Simulation summary

AlAu2CaGa (space group I-4m2) by HSE06 → calculated band-gap energy 0.00 eV
Au2NiSn4 (space group C2/m) by HSE12s → calculated band-gap energy 0.00 eV
antiperovskite AlCSm3, silicon substituting for aluminum (Si_Al), 1 out of 8 by r²SCAN → D(E) averaged from about 0.4 eV below to about 0.4 eV above EF 1.904 states/eV per atom, spin polarization near the Fermi level 52.98 %, total spin magnetic moment of the cell 133.3 Bohr magnetons, highest spin magnetic moment among all atomic sites 5.311 Bohr magnetons
Ba4MgAg2 (space group P63/mmc), Cu substituting for Ag, 1 in 12 by r²SCAN → D(E) averaged from about 0.4 eV below to about 0.4 eV above EF 0.912 states/eV per atom
delafossite AlCuO2 (space group R-3m), scandium substituting for copper (Sc_Cu), 1 out of 16 by r²SCAN+rVV10 → ΔE_sub -0.68 eV
Hf2LuN8Sc5 (space group Immm) by r²SCAN → average distance between Lu and its 6 nearest neighbours 2.319 Å
BaMnP2Se8(10-10) (space group P-3), 10.5 Å thick by r²SCAN → electron affinity χ 5.56 eV
Pt2SSe3, neutral selenium-site vacancy (V_Se) (site 6 of 6) in a sheet, 36-atom cell, chemical potentials of the pure elements by r²SCAN → E_f 2.14 eV
RhAsP (space group P21) by PBEsol (remark: without LO-TO splitting) → highest phonon wavenumber at q = 0 (without LO–TO splitting) 450 cm⁻¹
As2GaY6 (space group P-62m) by PBEsol → formation energy from the elements -0.79 eV/atom
Ga2HfZr2 (space group P4/mbm) by PBEsol → volume per atom 19.1 A^3/atom
KNaO5SmTa(100) (space group P4/nmm), 8.5 Å thick by r²SCAN → γ_surf 0.78 J/m²
Al2Cu4ScTi(110) (space group I41/amd), 10.7 Å thick by MACE-MPA-0 (machine-learned potential) → γ_surf 1.57 J/m²
Ta3W2Fe (space group P4/mmm), neutral W vacancy, 24-atom cell by BLYP → D(E) averaged from about 0.4 eV below to about 0.4 eV above EF 0.777 states/eV per atom, spin polarization near the Fermi level 10.80 %, total spin magnetic moment of the cell 2.831 Bohr magnetons, highest spin magnetic moment among all atomic sites 1.182 Bohr magnetons
CoRuTaZn (space group F-43m) by PBEsol → D(E) averaged from about 0.4 eV below to about 0.4 eV above EF 0.279 states/eV per atom
NbRhTaTi (space group P4mm) by HSE06 → calculated band-gap energy 0.00 eV